Relaxed structures from a DFT study of La on Zr's site next to P on Si's site in ZrSiO4 (I41/amd)

They can include metastable forms, forms that only their symmetry keeps from distorting, and reference structures, such as a clean host or a free molecule. Many lattices were held, and may come from another functional. Learned potentials proposed many of the starting structures, and made any amorphous part.

A supercell with the defect (1 La, 64 O, 1 P, 15 Si and 15 Zr atoms), relaxed in r2SCAN:
96
Lattice="6.6228 6.6228 5.988 -6.6228 -6.6228 5.988 6.6228 -6.6228 -5.988" pbc="T T T"
O 6.656 -6.19 -4.811
Si 6.628 -4.968 -3.744
O 5.393 -4.968 -2.695
O 7.835 -4.968 -2.662
Zr 3.312 -4.968 -2.207
O 3.312 -9.499 -1.83
O 3.312 -7.066 -1.835
O 9.936 -2.976 -1.779
O 3.312 -2.87 -1.835
O 6.628 -2.875 -1.175
Si 3.312 -8.282 -0.754
Zr 6.636 -4.968 -0.757
Si 3.312 -1.654 -0.754
Si 9.935 -1.752 -0.73
O 2.086 -4.968 -0.374
O 4.538 -4.968 -0.374
O 2.084 -8.311 0.302
O 4.54 -8.311 0.303
O 8.719 -1.684 0.347
O 11.151 -1.684 0.347
O 2.085 -1.625 0.303
O 4.54 -1.625 0.303
Si 3.312 -4.968 0.69
Zr 0.008 -8.276 0.75
Zr 0.008 -1.66 0.75
Zr 6.616 -1.66 0.75
O 0.033 -10.368 1.177
O -0.014 -6.185 1.171
O 6.638 -6.186 1.171
O -0.014 -3.75 1.171
O 6.638 -3.751 1.171
O 6.592 0.432 1.177
O 3.312 -6.258 1.652
O 3.312 -3.678 1.652
O 3.312 0.433 1.814
O 9.935 0.466 1.816
Zr 3.312 -8.289 2.237
Si -0.081 -4.968 2.242
Si 6.705 -4.969 2.242
Zr 9.935 -1.705 2.25
Zr 3.312 -1.647 2.237
Si 6.619 1.655 2.244
O -1.221 -8.278 2.678
O 1.216 -8.284 2.662
O -1.221 -1.657 2.678
O 1.215 -1.652 2.663
O 5.409 -1.652 2.662
O 7.845 -1.657 2.678
O -1.316 -4.968 3.287
O 7.94 -4.969 3.287
O 5.412 1.654 3.326
O 7.854 1.654 3.293
O 1.039 -4.968 3.391
O 5.586 -4.969 3.391
Si 0.005 -8.276 3.744
Zr -3.31 -4.968 3.75
La 3.312 -4.968 3.733
Si 0.004 -1.659 3.744
Si 6.619 -1.66 3.744
Zr 3.312 1.655 3.734
O 3.312 -7.231 4.141
O 3.312 -2.704 4.141
O -3.311 -7.06 4.158
O 3.311 -0.337 4.209
O 0.006 -7.06 4.824
O 0.005 -2.875 4.824
O 6.618 -2.876 4.824
O 0.005 -0.438 4.813
O 6.619 -0.439 4.813
O 6.619 3.748 4.813
Zr 6.611 1.655 5.231
Zr -0.057 -4.968 5.256
Zr 6.681 -4.968 5.256
Si 3.312 -1.561 5.259
O -4.523 -4.968 5.668
O -2.098 -4.968 5.668
O 2.083 1.655 5.682
O 4.542 1.655 5.682
O 2.084 -4.968 5.919
O 4.541 -4.968 5.919
O 2.096 -1.63 6.335
O 4.528 -1.629 6.335
Si -3.311 -4.968 6.745
Zr -0.007 -1.654 6.738
Si 3.312 1.655 6.731
P 3.312 -4.968 6.822
O -0.031 -3.745 7.165
O 3.312 -3.779 7.804
O -3.311 -3.747 7.802
O 3.312 0.434 7.8
O 3.312 2.875 7.8
Zr 3.312 -1.608 8.238
O -1.214 -1.661 8.651
O 1.223 -1.656 8.666
Si -0.003 -1.654 9.732
O -0.004 -0.438 10.812

A supercell with the defect (1 La, 64 O, 1 P, 15 Si and 15 Zr atoms), relaxed in HSE06:
96
Lattice="6.6228 6.6228 5.988 -6.6228 -6.6228 5.988 6.6228 -6.6228 -5.988" pbc="T T T"
O 6.656 -6.187 -4.816
Si 6.627 -4.968 -3.744
O 5.397 -4.969 -2.689
O 7.832 -4.968 -2.658
Zr 3.312 -4.968 -2.204
O 3.313 -9.496 -1.834
O 3.313 -7.07 -1.839
O 9.936 -2.977 -1.782
O 3.313 -2.866 -1.84
O 6.628 -2.872 -1.171
Si 3.312 -8.282 -0.754
Zr 6.638 -4.968 -0.758
Si 3.313 -1.655 -0.754
Si 9.935 -1.754 -0.731
O 2.089 -4.967 -0.379
O 4.535 -4.967 -0.379
O 2.088 -8.31 0.306
O 4.537 -8.31 0.307
O 2.088 -1.626 0.307
O 4.537 -1.626 0.307
O 8.723 -1.686 0.35
O 11.148 -1.686 0.35
Si 3.312 -4.967 0.69
Zr 0.008 -8.276 0.75
Zr 0.009 -1.661 0.75
Zr 6.617 -1.661 0.75
O 0.032 -10.372 1.173
O -0.016 -6.182 1.167
O 6.64 -6.182 1.167
O -0.015 -3.754 1.167
O 6.639 -3.754 1.167
O 6.591 0.435 1.172
O 3.312 -6.254 1.656
O 3.311 -3.681 1.656
O 3.312 0.437 1.817
O 9.934 0.469 1.821
Zr 3.313 -8.289 2.234
Si -0.083 -4.968 2.243
Si 6.706 -4.968 2.243
Zr 9.936 -1.709 2.25
Zr 3.312 -1.646 2.234
Si 6.619 1.655 2.244
O -1.218 -8.277 2.674
O 1.212 -8.283 2.658
O -1.218 -1.658 2.674
O 1.212 -1.652 2.658
O 5.413 -1.653 2.658
O 7.843 -1.658 2.674
O -1.317 -4.968 3.29
O 7.94 -4.968 3.29
O 5.415 1.655 3.33
O 7.85 1.654 3.298
O 1.033 -4.968 3.397
O 5.591 -4.969 3.397
Si 0.005 -8.276 3.744
Zr -3.311 -4.968 3.749
La 3.312 -4.968 3.732
Si 0.004 -1.659 3.744
Si 6.62 -1.66 3.744
Zr 3.312 1.655 3.734
O 3.313 -7.237 4.135
O 3.312 -2.699 4.135
O -3.31 -7.063 4.154
O 3.312 -0.336 4.206
O 0.004 -7.064 4.829
O 0.004 -2.872 4.829
O 6.62 -2.872 4.829
O 0.005 -0.441 4.817
O 6.619 -0.441 4.817
O 6.619 3.751 4.817
Zr 6.609 1.655 5.23
Zr -0.06 -4.968 5.258
Zr 6.684 -4.968 5.258
Si 3.312 -1.56 5.257
O -4.521 -4.968 5.665
O -2.101 -4.968 5.665
O 2.085 1.655 5.678
O 4.539 1.655 5.678
O 2.087 -4.968 5.917
O 4.537 -4.968 5.917
O 2.1 -1.628 6.338
O 4.525 -1.628 6.338
Si -3.311 -4.968 6.745
Zr -0.006 -1.653 6.738
Si 3.312 1.655 6.731
P 3.312 -4.968 6.824
O -0.031 -3.749 7.16
O 3.312 -3.783 7.81
O -3.311 -3.749 7.805
O 3.312 0.437 7.803
O 3.312 2.873 7.804
Zr 3.313 -1.604 8.238
O -1.21 -1.66 8.646
O 1.22 -1.655 8.662
Si -0.002 -1.654 9.732
O -0.002 -0.441 10.817

A supercell with the defect (1 La, 64 O, 1 P, 15 Si and 15 Zr atoms), relaxed in PBEsol:
96
Lattice="6.6228 6.6228 5.988 -6.6228 -6.6228 5.988 6.6228 -6.6228 -5.988" pbc="T T T"
O 6.656 -6.193 -4.822
Si 6.629 -4.968 -3.743
O 5.391 -4.968 -2.683
O 7.838 -4.968 -2.65
Zr 3.312 -4.968 -2.209
O 3.312 -9.501 -1.841
O 3.313 -7.063 -1.847
O 9.936 -2.976 -1.792
O 3.313 -2.873 -1.847
O 6.628 -2.877 -1.163
Si 3.312 -8.281 -0.754
Zr 6.635 -4.968 -0.757
Si 3.312 -1.655 -0.754
Si 9.935 -1.75 -0.731
O 2.083 -4.968 -0.384
O 4.541 -4.968 -0.383
O 2.082 -8.311 0.314
O 4.543 -8.311 0.314
O 2.082 -1.625 0.314
O 4.543 -1.625 0.314
O 8.716 -1.682 0.357
O 11.154 -1.682 0.357
Si 3.312 -4.968 0.691
Zr 0.008 -8.277 0.75
Zr 0.008 -1.659 0.75
Zr 6.616 -1.659 0.75
O 0.034 -10.365 1.167
O -0.011 -6.188 1.16
O 6.636 -6.188 1.161
O -0.011 -3.748 1.161
O 6.636 -3.748 1.161
O 6.591 0.43 1.166
O 3.312 -6.262 1.663
O 3.312 -3.674 1.663
O 3.312 0.431 1.825
O 9.934 0.462 1.826
Zr 3.312 -8.289 2.236
Si -0.078 -4.968 2.242
Si 6.702 -4.968 2.243
Zr 9.935 -1.704 2.249
Zr 3.312 -1.647 2.236
Si 6.619 1.655 2.245
O -1.223 -8.279 2.666
O 1.219 -8.284 2.651
O -1.224 -1.656 2.667
O 1.218 -1.651 2.651
O 5.406 -1.652 2.651
O 7.848 -1.657 2.667
O -1.315 -4.968 3.3
O 7.94 -4.968 3.3
O 5.409 1.655 3.337
O 7.856 1.655 3.306
O 1.045 -4.968 3.404
O 5.58 -4.968 3.404
Si 0.005 -8.276 3.744
La 3.312 -4.968 3.731
Si 0.005 -1.659 3.744
Si 6.619 -1.66 3.744
Zr 3.312 1.655 3.733
Zr -3.311 -4.968 3.751
O 3.312 -7.225 4.129
O -3.31 -7.058 4.147
O 3.312 -2.711 4.129
O 3.312 -0.337 4.196
O 0.006 -7.058 4.836
O 0.005 -2.878 4.835
O 6.619 -2.878 4.835
O 0.005 -0.435 4.825
O 6.619 -0.436 4.825
O 6.619 3.745 4.825
Zr 6.612 1.655 5.231
Zr -0.057 -4.968 5.257
Zr 6.681 -4.968 5.257
Si 3.312 -1.563 5.257
O -4.525 -4.968 5.657
O -2.096 -4.968 5.658
O 2.08 1.655 5.671
O 4.544 1.655 5.671
O 2.078 -4.968 5.906
O 4.546 -4.968 5.907
O 2.094 -1.632 6.345
O 4.531 -1.632 6.345
Si -3.311 -4.968 6.746
Zr -0.006 -1.654 6.739
Si 3.312 1.655 6.731
P 3.312 -4.968 6.819
O -0.031 -3.743 7.155
O 3.312 -3.776 7.814
O -3.311 -3.743 7.813
O 3.312 0.431 7.812
O 3.312 2.878 7.812
Zr 3.312 -1.61 8.237
O -1.217 -1.661 8.639
O 1.225 -1.656 8.655
Si -0.003 -1.653 9.732
O -0.004 -0.435 10.824

A supercell with the defect (1 La, 64 O, 1 P, 15 Si and 15 Zr atoms), relaxed in RPBE:
96
Lattice="6.6228 6.6228 5.988 -6.6228 -6.6228 5.988 6.6228 -6.6228 -5.988" pbc="T T T"
O 6.656 -6.197 -4.812
Si 6.628 -4.968 -3.744
O 5.387 -4.968 -2.692
O 7.842 -4.968 -2.66
Zr 3.312 -4.968 -2.206
O 3.312 -9.505 -1.832
O 3.313 -7.059 -1.836
O 9.936 -2.979 -1.782
O 3.313 -2.877 -1.836
O 6.628 -2.881 -1.173
Si 3.312 -8.282 -0.753
Zr 6.636 -4.968 -0.758
Si 3.312 -1.655 -0.753
Si 9.935 -1.748 -0.73
O 2.079 -4.968 -0.373
O 4.545 -4.968 -0.373
O 2.078 -8.313 0.304
O 4.547 -8.313 0.305
O 8.712 -1.679 0.348
O 11.158 -1.679 0.348
O 2.078 -1.624 0.304
O 4.547 -1.623 0.305
Si 3.312 -4.968 0.693
Zr 0.008 -8.277 0.751
Zr 0.009 -1.66 0.751
Zr 6.616 -1.659 0.751
O 0.033 -10.361 1.176
O -0.009 -6.192 1.169
O 6.633 -6.192 1.169
O -0.009 -3.744 1.169
O 6.633 -3.744 1.17
O 6.591 0.426 1.176
O 3.312 -6.265 1.657
O 3.312 -3.672 1.657
O 3.312 0.427 1.816
O 9.934 0.457 1.819
Zr 3.312 -8.288 2.238
Si -0.077 -4.968 2.241
Si 6.701 -4.968 2.242
Zr 9.935 -1.705 2.249
Zr 3.312 -1.648 2.238
Si 6.62 1.655 2.244
O -1.227 -8.279 2.677
O 1.223 -8.283 2.661
O -1.227 -1.656 2.677
O 1.223 -1.652 2.661
O 5.402 -1.652 2.661
O 7.852 -1.656 2.677
O -1.318 -4.968 3.29
O 7.942 -4.968 3.291
O 5.405 1.654 3.328
O 7.86 1.655 3.297
O 1.05 -4.968 3.394
O 5.573 -4.968 3.394
Si 0.005 -8.276 3.745
La 3.312 -4.968 3.73
Si 0.005 -1.66 3.745
Si 6.619 -1.66 3.745
Zr 3.312 1.655 3.732
Zr -3.311 -4.968 3.752
O 3.312 -7.219 4.139
O 3.312 -2.717 4.139
O -3.31 -7.054 4.157
O 3.312 -0.335 4.206
O 0.008 -7.053 4.826
O 0.008 -2.882 4.826
O 6.616 -2.883 4.826
O 0.005 -0.432 4.816
O 6.619 -0.432 4.816
O 6.619 3.742 4.815
Zr 6.611 1.655 5.23
Zr -0.055 -4.968 5.255
Zr 6.679 -4.968 5.255
Si 3.312 -1.565 5.258
O -4.529 -4.968 5.666
O -2.092 -4.968 5.666
O 2.075 1.655 5.68
O 4.549 1.655 5.681
O 2.074 -4.968 5.907
O 4.55 -4.968 5.908
O 2.09 -1.635 6.336
O 4.535 -1.634 6.336
Si -3.311 -4.968 6.746
Zr -0.007 -1.654 6.739
Si 3.312 1.655 6.731
P 3.312 -4.968 6.817
O -0.032 -3.739 7.164
O 3.312 -3.77 7.808
O -3.311 -3.74 7.804
O 3.312 0.428 7.802
O 3.312 2.882 7.802
Zr 3.312 -1.608 8.237
O -1.221 -1.66 8.649
O 1.229 -1.657 8.665
Si -0.004 -1.653 9.733
O -0.007 -0.431 10.814
